Computed values

Q: What does r2SCAN ΔSCF on r2SCAN+rVV10 geometries give for a surface Hf atom (bonded to 6 O, and to C of the adsorbate; 0.8 Å below the adsorbate-free surface's top heavy atom) beside intact adsorbed AlMe3 on clean m-HfO₂(1̄11) (adsorption density 0.76 nm⁻²) (remark: its lab check passed, but had no case like this; its calibration, in a metal, may not carry over; less sure for a transition metal in a compound)?
A: The Hf 4f7/2 core ionization energy (relative to the vacuum level of the surface with no adsorbate, calibrated using one experimental peak) is 21.60 eV.

Task: estimate the r2SCAN + harmonic transition-state theory result for a Si dangling bond (backed by two O and one Si) near the interface of SiO2 on Si(110) (1.4 Å into the amorphous SiO2 from interface 1, total charge 0, reaction: Si-H + HCl → Si-Cl + H2) (remark: one path at one site in one model; the products have a lower arrangement; only H's modes are counted; no tunnelling; not checked against measurements).
Answer: factor by which the reverse reaction is faster with hydrogen than with deuterium at 125 °C 2.0 and factor by which the reverse reaction is faster with hydrogen than with deuterium at 400 °C 1.9

Q: What does HSE06 hybrid DFT give for Al on Si's site near the interface of SiO2 on the polar faces of 4H-SiC (0.6 Å into the 4H-SiC from interface 1, the Si face, (0001), of 4H-SiC against SiO2, at a site bonded to 3 C + 1 O) (remark: one site in one model; this method missed its lab check)?
A: The 0/-1 CTL referenced to the 4H-SiC VBM is 0.28 eV, the depth of the 0/-1 charge transition level below the conduction band edge of 4H-SiC is 2.86 eV, the 0/-1 CTL referenced to the VBM of amorphous SiO₂ is 2.45 eV and the separation between the amorphous SiO₂ conduction-band edge and the 0/-1 trap level, EC − Et is 5.02 eV.

Task: estimate the HSE06-D3(BJ)//r2SCAN+rVV10 result for the reaction N-H* + Ta(NtBu)(NMe2)3 → N-Ta(NtBu)(NMe2)2* + HNMe2 (first ligand exchange) on β-Si3N4(0001) with 6.0 NH2 and 6.0 NH per nm² (1.50 nm² cell).
Answer: calculated initial band gap Eg of the thin slab with its surface states 4.14 eV, position of the slab's highest filled level on the vacuum scale prior to the reaction step -4.86 eV, lowest unoccupied energy level of the starting slab with respect to vacuum -0.73 eV, calculated thin-slab band gap including surface states at the transition state 4.12 eV, calculated post-reaction bandgap of the thin slab with surface states included and any volatile product desorbed 4.05 eV and slab HOMO energy vs. vacuum after reaction (any gas-phase product removed) -4.87 eV

Task: estimate the ωB97M-V/SMD//B3LYP-D4 result for the aqueous oxidation of the Si-Si bond of SiH2(OH)-SiH3 (a cluster model of silicon) by H2O2 with HF (3 further explicit waters, etchant at 1 mol/L, its parts already together, multistep oxidation) (remark: this method missed its lab check).
Answer: electronic energy of the pre-reaction complex with respect to the separated reactants -32.0 kJ/mol, electronic energy of the first saddle point (Si–O bond making with 5 H transfers) relative to the separated-reactant asymptote 20.1 kJ/mol, ΔEel(separated reactants → intermediate adduct) -10.1 kJ/mol, electronic energy of the second transition state relative to the separated reactants (Si-O forms, Si-Si breaks, O-O breaks and 2 H transfers) 52.2 kJ/mol and electronic energy ΔE of the product complex referenced to the free reactants -573.7 kJ/mol

Task: estimate the HSE06 on r2SCAN geometries result for an In atom (bonded to 5 O; 2.70 Å from the defect) at interstitial H (charge +1; as a hydroxyl; nearest metals Zn at 2.5 Å, Zn at 2.5 Å, In at 2.7 Å, In at 2.7 Å and In at 2.7 Å) in non-crystalline In–Ga–Zn oxide with [In]:[Ga]:[Zn] = 1:1:2 (remark: such values missed their lab check, which had only other elements; a learned potential made the glass; includes a lasting rearrangement of the glass).
Answer: C_Q (e²qQ/h) of ¹¹⁵In -273 MHz

Q: What does ωB97M-V/SMD//B3LYP-D4 give for the aqueous oxidation of the Si-H bond of SiH(SiH₃)₂-H (a cluster model of silicon) by H₂O₂ with HF (3 extra waters included explicitly, relative to the preassociated etchant at 1 M, single-step oxidation path) (remark: this method missed its lab check)?
A: The contribution of the gas-phase electronic energy to Δ‡G at T = 25 °C is 95.8 kJ/mol, the continuum solvation component of the Gibbs free energy barrier at 25 °C is 2.9 kJ/mol, the ZPE correction to the activation free energy at 25 °C is -2.3 kJ/mol, the thermal enthalpy contribution to ΔG‡ at 25 °C is 0.9 kJ/mol and the −TΔS‡ at 25 °C is 48.4 kJ/mol.

Task: estimate the r2SCAN meta-GGA result for a regular As-As bond with an added O atom near the Al₂O₃/As-terminated In₀.₅Ga₀.₅As(001) interface (1.2 Å below the upper Al₂O₃/As-terminated In₀.₅Ga₀.₅As(001) interface (interface 1), in the In₀.₅Ga₀.₅As) (remark: one site in one model; the passivant doesn't stay bonded at the defect; the defect moves or rebonds away from this site; not checked against measurements).
Answer: passivation reaction energy relative to O₂ molecules, with the Fermi level at In₀.₅Ga₀.₅As midgap (negative if exothermic) -2.75 eV and passivation reaction energy (negative if exothermic) from H2O, releasing H2 (Fermi level at mid-gap of In0.5Ga0.5As) -0.26 eV

Q: What does rev-vdW-DF2 with HSE06 band edges give for interstitial Ru in Zn4SeS3 in P-43m (an ordered alloy, with the pure elements as reservoirs) (remark: a lower state may be missing; not checked against measurements)?
A: The formation energy with the Fermi level at midgap is 3.75 eV and the equilibrium charge state for a mid-gap Fermi level is 1 e.

Q: What does HSE06 hybrid DFT give for the F–vacancy complex (F_O–V_Mg) in magnesium oxide (charge +2, spin 3/2, about C2v symmetry, nucleus: Mg with 6 O at 2.00 to 2.25 Å, 2.25 Å from the atom with the most spin, mean of 2 alike) (remark: HSE06, which gave the structure, may spread the hole too far; the isotropic part lacks core polarization)?
A: The isotropic HFCC of magnesium-25 is 1.96 MHz and the axial component b of the ²⁵Mg hyperfine tensor (A∥ = A_iso + 2b) is -0.26 MHz.

Q: What does HSE06 ΔSCF on r2SCAN+rVV10 geometries give for a surface O atom (bonded to H and Al, and to Al of the adsorbate; donating an H bond to O; level with the adsorbate-free surface's top heavy atom) beside intact adsorbed AlMe3 on (101̄0) surface of AlN with one OH group bound to each outermost aluminum atom and one hydrogen atom to each outermost nitrogen atom (adsorption density 1.08 nm⁻²) (remark: its lab check passed, but had no case like this; the surface is metastable, as it has a lower form)?
A: The O 1s core ionization energy (relative to the vacuum level of the surface with no adsorbate, calibrated using one experimental peak) is 536.90 eV.

Q: What does LAK on r2SCAN geometries give for an In atom (bonded to 6 O; to 5 O without the defect; 2.70 Å from the defect) at interstitial H (charge +1; as a hydroxyl; nearest metals Zn at 2.3 Å, In at 2.6 Å, In at 2.7 Å, In at 2.7 Å and In at 2.8 Å) in indium zinc oxide (amorphous, 2 In per 1 Zn) (remark: such values missed their lab check, which had only other elements; a learned potential made the glass; the structure isn't a minimum in HSE06)?
A: The C_Q (e²qQ/h) of ¹¹⁵In is 240 MHz.

Task: estimate the r2SCAN meta-GGA result for an O dangling bond (backed by one Si) with Cl in place of the O near the interface of SiO2 on Si0.75Ge0.25(001) strained to Si (5.4 Å into the a-SiO₂ from interface 1) (remark: one site in one model; not checked against measurements).
Answer: passivation reaction energy (negative = exothermic) with Cl₂ and O₂ molecules as reservoirs, EF at mid-gap of Si₀.₇₅Ge₀.₂₅ -0.24 eV

Task: estimate the r2SCAN+rVV10 result for the reaction Al* + F* + CH4(g) → Al(CH3)* + HF(g) at a top Al atom (originally bonded to 6 F) on six-coordinate site of α-AlF₃(011̄2) (in-plane supercell area: 1.92 nm2) (remark: not checked against measurements).
Answer: energy change on ligand uptake 2.17 eV

Q: What does r2SCAN meta-GGA give for Fe on Ga's site next to interstitial H in wurtzite GaN in P63mc (net spin 5 μB at charge +1 and 4 μB at charge 0, in a metastable form at charge +1) (remark: such values missed their lab check)?
A: The relaxation energy in charge state +1, from the equilibrium geometry of charge state 0 is 0.52 eV and the relaxation energy in charge state 0, from the equilibrium geometry of charge state +1 is 1.28 eV.

Q: What does RPBE//r2SCAN+rVV10 give for a neutral Ga atom on Al's site in clean AlSb(110) (1.61 nm² cell) (remark: r2SCAN+rVV10 missed its lab check)?
A: The total-energy difference E_surface layer − E_6th layer is -0.21 eV, the total-energy difference E_2nd layer − E_6th layer is 0.03 eV, the segregation energy, 6th atomic layer → 3rd atomic layer (negative = favourable) is -0.01 eV and the segregation energy from the sixth to the fourth atomic layer, negative if favourable is 0.00 eV.